{"compound": "wurtzite AlN with 50% Y on the cation sublattice", "system": "zero external stress, single Al24Y24N48 SQS cell, concerted ferroelectric switching via layered hexagonal geometry", "method": "DFT (r2SCAN)", "remark": "not checked against measurements", "transition-state energy for polarization switching, relative to the initial polar state [meV per formula unit]": 150.8, "reaction energy of polarization switching, E_final − E_initial, without dopant rearrangement [meV per formula unit]": 15.3}
{"compound": "hafnon (HfSiO4)", "system": "Hf vacancy, charge -1, spin 1/2, about C1 symmetry, nucleus: O with 1 Si at 1.63 Å and 2 Hf at 2.11 to 2.33 Å, 2.74 Å from the atom with the most spin", "method": "r2SCAN on HSE06 geometries", "remark": "this charge is never the stable one; in a test radical the isotropic part was over 25% off the all-electron value", "isotropic hyperfine parameter a for ¹⁷O [MHz]": -8.37, "electron–nuclear dipolar coupling constant T for ¹⁷O (A∥ = A_iso + 2T) [MHz]": -7.38}
{"compound": "Ba-doped monoclinic HfO2 (P21/c) with Ba on 6.25% of cation sites and charge-compensating vacancies on 3.12% of O sites", "system": "εxx = εyy = 0% referred to the polar phase's (001) plane, this phase's own lowest-energy orientation, one SQS realization, Hf30Ba2O62", "method": "DFT (r2SCAN)", "remark": "not checked against measurements", "⟨ε^S⟩, static relative permittivity": 19.0, "clamped static out-of-plane κ for the long axis along the film normal and the 2-fold axis in the film plane": 16.2, "orientationally averaged ε∞": 4.51, "lowest principal low-frequency permittivity at constant strain, electronic plus ionic": 15.8, "middle eigenvalue of the static dielectric tensor at fixed strain": 20.5, "maximum principal static dielectric constant, strain-clamped": 20.7}
{"compound": "fluorinated β-Ga2O3(010), θ(F) = 11.6 nm⁻²", "system": "ligand transfer F* + SnCl4 → Cl* + SnFCl3, which hands Cl to a top Ga atom (originally bonded to 3 F and 2 O), 1.37 nm² slab cell", "method": "transition-state theory on RPBE//r2SCAN+rVV10", "remark": "r2SCAN+rVV10 missed its lab check on barriers; a higher saddle may lie on the way; a lower path may exist; the barrier may be largely the molecule's release from another site; the products lie above the transition state; the surface is metastable, as it has a lower form", "log10(rate/s⁻¹) per free site, from the gas at 1 Torr and 150 °C": -11.7, "log10(rate/s⁻¹) per free site, from the gas at 1 Torr and 250 °C": -9.4, "log10(rate/s⁻¹) per free site, from the gas at 1 Torr and 350 °C": -7.9}
{"compound": "amorphous InGaZnO_x (In/Ga/Zn molar ratio 3/1/1)", "system": "O atom (bonded to 3 In and 1 Zn; 3.79 Å from the defect) at interstitial H (charge +1; as a hydroxyl; nearest metals In at 2.4 Å, In at 2.5 Å, In at 2.6 Å, Ga at 3.1 Å and In at 3.1 Å)", "method": "LAK on r2SCAN geometries", "remark": "such values missed their lab check; a learned potential made the glass", "¹⁷O quadrupole coupling constant (C_Q) [MHz]": 1.88}
{"compound": "amorphous-phase InGaZnO4", "system": "O atom (bonded to 3 In and 1 Ga; 3.08 Å from the defect) at an O vacancy (charge 0; the missing O was bonded to 1 In, 1 Ga and 1 Zn; nearest metals Ga at 1.8 Å, In at 2.1 Å, Zn at 2.4 Å, Ga at 2.8 Å and Ga at 3.2 Å)", "method": "DFT (r2SCAN)", "remark": "not checked against measurements; a learned potential made the glass; it may ionize in a larger cell; with the core hole its sign may differ", "O 1s XPS binding energy shift (initial-state approximation) referenced to the mean of all O sites in the defect-free film [eV]": 0.02, "initial-state contribution to the O 1s binding energy shift, referenced to the same atom with no defect present [eV]": 0.03}
{"compound": "gas-phase dissociation SiCl(NHMe) → SiCl + NHMe", "method": "CCSD(T)//ωB97X-D3(BJ)", "remark": "not checked against measurements", "bond dissociation energy at 0 K [eV]": 4.31}
{"compound": "gas-phase dissociation GeMe3(OSiH3)⁺ → GeMe2(OSiH3) + CH3⁺", "method": "ωB97M-V//ωB97X-D3(BJ)", "remark": "not checked against measurements", "fragmentation energy at 0 K [eV]": 3.96}
{"compound": "transition state of the gas-phase oxidative addition RhCp(CO) + CH3OH → RhH(CH3O)Cp(CO)", "system": "singlet-state reaction", "method": "ωB97X-D3(BJ)", "distance between the O and H atoms of the bond being broken [Å]": 1.46, "O-H Mayer bond order (breaking bond)": 0.29, "bond-forming Rh···O distance [Å]": 2.07, "Mayer's bond order for the nascent rhodium-oxygen bond": 0.49, "bond-forming Rh···H distance [Å]": 1.57, "Mayer's bond order for the nascent rhodium-hydrogen bond": 0.63}
{"compound": "gaseous Zr(NHMe)4⁻", "system": "doublet, anion of: tetrakis(methylamido)zirconium", "method": "ωB97X-D3(BJ)", "remark": "more diffuse functions might bind the anion more; the ion is at best metastable", "Zr partial atomic charge (Hirshfeld) [e]": 0.37, "least positive Hirshfeld charge on one methylamido ligand [e]": -0.37, "most positive Hirshfeld charge on one methylamido ligand [e]": -0.32, "Hirshfeld spin population on the Zr atom": 0.78, "lowest Hirshfeld spin population on one methylamido ligand": 0.04, "highest Hirshfeld spin population on one methylamido ligand": 0.08}
{"compound": "β-phase Si3N4(0001) covered by 6.0 OH and 6.0 NH per nm²", "system": "(cyclopentadienyl)tris(dimethylamido)hafnium adsorbed, in-plane cell area 1.50 nm²", "method": "rev-vdW-DF2//r2SCAN+rVV10", "remark": "not checked against measurements; the slab has a lower form", "adsorption energy for molecular (undissociated) adsorption, negative if favourable [eV]": -0.59}
{"compound": "cyclo[C(CH2CH3)CH2CH2CH2CH2]_ads → cyclo[C(CH2CH3)CH2CH2CH2CH]_ads + H_ads at the rhodium (111) surface", "method": "RPBE//rev-vdW-DF2", "remark": "not checked against measurements", "energy of reaction with all species adsorbed separately [eV]": -0.24}
{"compound": "diamond-cubic Ge", "space_group": "Fd-3m", "system": "Rh on Ge's site, at the measured lattice, charge +1, atom: Ge with 1 Rh at 2.37 Å and 3 Ge at 2.48 Å, 2.4 Å from the defect", "method": "HSE06 ΔSCF on r2SCAN geometries", "remark": "such values missed their lab check; one k-point can split like atoms by about 0.3 eV", "Ge 2p core-level shift relative to the perfect crystal [eV]": 0.14}
{"compound": "HBr/m-ZrO2(-111) at a coverage of 3.0 HBr per nm², starting from the clean surface", "system": "removal of one surface atom as H2O(g), 1.33 nm² slab cell", "method": "rev-vdW-DF2//r2SCAN+rVV10", "remark": "not checked against measurements; a rebuilt layer, which a real surface needn't reach; an upper bound", "lowest removal energy found among the sites, with any ligands supplied by the surface [eV]": 1.20}
{"compound": "gaseous Mo(dmae)2", "system": "name: bis(2-dimethylaminoethoxo)molybdenum", "method": "ωB97X-D3(BJ)", "remark": "a ground state's spin is unsure", "zero-point energy EZP [eV]": 7.926}
{"compound": "electron-impact ion-pair formation from gas-phase IrF3(NH2) producing IrF3⁻ and NH2⁺", "method": "B2GP-PLYP-D3(BJ)//ωB97X-D3(BJ)", "remark": "not checked against measurements; a ground state's spin is unsure", "0 K thermochemical limit for the reaction [eV]": 11.27}
{"compound": "Yb-doped monoclinic HfO2 (P21/c) with Yb on 6.25% of cation sites and charge-compensating vacancies on 1.56% of O sites", "system": "unstressed, disorder represented by a single Hf30Yb2O63 quasirandom cell", "method": "r2SCAN+rVV10", "monoclinic angle β [deg]": 99.2, "volume per cation [Å3]": 34.53}
{"compound": "Co-doped (10-11)[1-210] symmetric tilt GB in hcp Ru", "system": "1 solute atom per 0.66 nm²", "method": "DFT-PBEsol", "remark": "the same calculation in r2SCAN missed its lab check", "ΔE_seg for the most stable segregation site, bulk Ru substitutional reference (negative = attractive) [eV]": -0.44}
{"compound": "the reaction AlH2F* → AlHF* + H* on Al/Ir-terminated IrAl(110)", "method": "harmonic transition-state theory on rev-vdW-DF2", "remark": "this method missed its lab check on barriers; a bond is so stretched that an adsorbate may be little more than its pieces", "log10(kf/s⁻¹) at 200 °C": 12.9, "log10(kf/s⁻¹) at 300 °C": 13.0, "log10(kf/s⁻¹) at 400 °C": 13.1, "log10 of the reverse reaction rate per site in s⁻¹ at unit coverages and 300 °C": 10.1}
{"compound": "Hf2CuSi4", "space_group": "Cmcm", "system": "structure optimized with r2SCAN, axes chosen so that b > a > c", "method": "r2SCAN + Boltzmann transport with a constant relaxation time", "remark": "this method missed its lab check on Hall coefficients for a constant mean free path; a component's sign depends on the scattering that is assumed; so anisotropic that a polycrystal's value can lie far from the mean", "ordinary low-field Hall coefficient RH for B ∥ a at 295 K (negative for electrons) [×10⁻¹⁰ m³/C]": 7.93, "ordinary Hall coefficient for B ∥ b and ωcτ ≪ 1 at 295 K (RH < 0 for electrons) [×10⁻¹⁰ m³/C]": -1.25, "RH (ordinary, B → 0, B ∥ c, T = 295 K, negative if electron-like) [×10⁻¹⁰ m³/C]": 7.83, "direction-averaged ordinary low-field Hall coefficient RH at 295 K (negative for electrons) [×10⁻¹⁰ m³/C]": 4.84}
{"compound": "Br + W system (two neutral atoms in free space)", "system": "ΔE = E_pair − ΣE_atom, lowest electronic state identified", "method": "scalar-relativistic ωB97M-V", "remark": "not checked against measurements", "pair interaction energy at an interatomic distance of 0.35 Å [eV]": 8843.1, "pair interaction energy at an interatomic distance of 0.4 Å [eV]": 6039.8, "pair interaction energy at an interatomic distance of 0.45 Å [eV]": 4259.6, "pair interaction energy at an interatomic distance of 0.5 Å [eV]": 3055.6, "pair interaction energy at an interatomic distance of 0.6 Å [eV]": 1597.8, "pair interaction energy at an interatomic distance of 0.7 Å [eV]": 891.4}
{"compound": "gallium zinc oxide (amorphous, 1 Ga per 1 Zn)", "system": "Ga atom (bonded to 4 O; 3.56 Å from the defect) at interstitial H (charge -1; as H on metal; nearest metals Ga at 1.6 Å, Ga at 2.2 Å, Ga at 3.0 Å, Zn at 3.1 Å and Zn at 3.3 Å)", "method": "HSE06 on r2SCAN geometries", "remark": "such values missed their lab check; a learned potential made the glass; usually not the lowest form at this charge", "gallium-71 quadrupolar coupling C_Q [MHz]": 13.3}
{"compound": "otherwise H-covered Si(001)-2×1", "system": "reaction H2O(g) → OH* + H* (dissociative adsorption) at neighbouring atoms of two dimers in one row (bare Si and bare Si), 2.36 nm² cell", "method": "rev-vdW-DF2//r2SCAN+rVV10", "remark": "r2SCAN+rVV10 missed its lab check on barriers", "energy barrier measured from the adsorbed state [eV]": 0.05, "ETS relative to separated reactants [eV]": -0.75, "energy barrier of the reverse step [eV]": 2.06}
{"compound": "acac adsorbed on Si-terminated CoSi2(111) precovered with 4.0 Si per nm²", "system": "1.49 nm² cell, acac: acetylacetonate", "method": "RPBE//rev-vdW-DF2", "remark": "the same calculation in rev-vdW-DF2 missed its lab check on clean surfaces; the surface itself rearranges", "energy of formation from CH4(g), H2O(g) and H2(g) [eV]": 5.82}
{"compound": "YPd2Ga", "space_group": "Pnma", "system": "DFT structure at the r2SCAN level, a axis longest and c shortest", "method": "r2SCAN + SOC", "ρ₀λ product along a (constant mean free path approximation) [×10⁻¹⁶ Ω m²]": 22.0, "ρλ along the b axis at constant λ [×10⁻¹⁶ Ω m²]": 11.3, "ρλ along the c axis at constant λ [×10⁻¹⁶ Ω m²]": 22.9, "product of bulk resistivity and electron mean free path ρ0λ (constant λ, conductivity averaged over directions) [×10⁻¹⁶ Ω m²]": 16.9}
{"compound": "reaction Ni(acac)* + H* → Ni* + Hacac* on Ni(111)", "system": "Hacac: acetylacetone (enol), acac: acetylacetonate", "method": "rev-vdW-DF2", "remark": "this method puts whole depositions too far uphill", "energy of reaction with all species adsorbed separately [eV]": 0.83}
{"compound": "baddeleyite-type HfO2", "system": "N atom occupying an O lattice site complexed with a Ca atom occupying a Hf lattice site, charge +1, at a 3-fold site of O, C1 symmetry, local vibrational mode: the only one, mainly a stretch of O-N", "method": "DFT (r2SCAN)", "fraction of the mode's kinetic energy localized on the defect's N atom": 0.55, "fractional contribution to the kinetic energy of the mode from one oxygen atom located 1.27 Å from the defect nitrogen": 0.45}
{"compound": "NbBr5", "space_group": "Pnma", "method": "rev-vdW-DF2", "remark": "not checked against measurements", "ΔGf(200 °C) from Nb(s) and Br2(g, 1 bar), harmonic approximation [eV/atom]": -0.814, "ΔGf(300 °C) from Nb(s) and Br2(g, 1 bar), harmonic approximation [eV/atom]": -0.752, "ΔGf(400 °C) from Nb(s) and Br2(g, 1 bar), harmonic approximation [eV/atom]": -0.690}
{"compound": "an extra Cu atom in amorphous In2O3", "system": "mean over cells' lowest sites", "method": "PBEsol on r2SCAN geometries", "remark": "not checked against measurements; a learned potential made the glass; charge or spin leaves the guest in some cells; this method may prefer other sites", "transition level ε(2+/+) measured from the VBM [eV]": 0.03}
{"compound": "an O vacancy in amorphous In-Ga-Zn oxide (In:Ga:Zn = 5:1:6)", "system": "162-atom sample no. 3", "method": "HISS + transition-state theory with r2SCAN prefactors", "remark": "a learned potential made the glass; not checked against measurements; the highest saddle's energy is only estimated; corrected for the glass's own relaxation", "Ea(D) of the defect (q = +2, 100–400 °C) [eV]": 1.47, "log₁₀(D₀ / cm² s⁻¹) for charge state +2, 100–400 °C": -2.3}
{"compound": "the gas-phase dissociation ZnCl2(NHMe2) → ZnCl2 + HNMe2", "method": "r2SCAN-D4//ωB97X-D3(BJ)", "remark": "not checked against measurements", "bond dissociation energy at 0 K [eV]": 1.09}
{"compound": "Co(CO)3(NO)/cubic TaN(100) adsorption system (bare surface, distorted)", "system": "adsorbed as the whole molecule, 0.65 per square nanometre", "method": "r2SCAN+rVV10", "remark": "a lower magnetic state wasn't used; distant slab atoms move, so it may depend on the cell's size; the thin slab distorts; the surface is metastable, as it has a lower form", "shortest interfacial C-Ta bond, adsorbate C to substrate Ta [Å]": 2.20, "shortest interfacial O-Ta bond, adsorbate O to substrate Ta [Å]": 1.92, "shortest interfacial N-Ta bond, adsorbate N to substrate Ta [Å]": 1.93, "largest change in d(N–O) from the free to the adsorbed molecule [Å]": 0.322, "largest change in d(Co–N) from the free to the adsorbed molecule [Å]": 0.294, "largest change in d(C–O) from the free to the adsorbed molecule [Å]": 0.118}